DFT results

interstitial F in amorphous InGaZnO4 of low density (5.24 g/cm³), at a site where it rests at charge -1 as a fluoride ion, with F bonded to Zn at 2.21 Å, In at 2.22 Å, In at 2.63 Å, Fermi level at the conduction band minimum, against ½F2
functional: r2SCAN meta-GGA
remark: a learned potential made the glass; not checked against measurements; one site in one model
formation energy at charge -1: -3.55 eV

CH₃C(CH)CH₃ adsorbate on Ru(0001)
functional: r2SCAN+rVV10//rev-vdW-DF2
remark: the same calculation in rev-vdW-DF2 missed its lab check
formation energy relative to CH₄(g) and H₂(g): 2.23 eV

MeCp adsorbed on Rh(211)
functional: RPBE//rev-vdW-DF2
remark: the same calculation in rev-vdW-DF2 missed its lab check
formation energy relative to CH₄(g) and H₂(g): 5.96 eV

CNH₂ adsorbate on Mo(321)
functional: rev-vdW-DF2
remark: this method missed its lab check
formation energy taking CH₄(g), NH₃(g) and H₂(g) as reference states: 0.34 eV

one added water molecule (whole or as two hydroxyls) in amorphous In-Zn oxide (In:Zn = 1:1), mean over sites beside voids, Fermi level at the conduction band minimum, against water vapour
functional: HSE06 (relaxed in HSE06)
remark: a learned potential made the glass; not checked against measurements, and a related check on crystals missed; without dispersion
formation energy (charge 0, as two hydroxyls): -0.88 eV
formation energy (charge 0, as a whole molecule): -0.22 eV